Calculated properties

Within r2SCAN+rVV10, the (20-1) surface of PtGeSeS2 [C2/m] (ending in Se over Pt, from the bulk band edges) is found to have an electron affinity of 4.5 eV.
Within DFT (r2SCAN), a (110) slab of PdSeO₄ (palladium selenate) [C2/c, No. 15] (half a plane of Pd termination above 2 O, from the bulk band edges) is found to have an electron affinity of 5.3 eV.
Within hybrid DFT (HSE06), rutile germanium dioxide(110) (O termination above Ge₂O₂, from the bulk band edges) is found to have an electron affinity of 5.7 eV.
Within r2SCAN+rVV10, CsCu₂Sc₃Te₆(010) [C2/m, No. 12] (CsCu₂Sc₃Te₆ termination above CsCu₂Sc₃Te₆, from the bulk band edges) is found to have an electron affinity of 4.1 eV.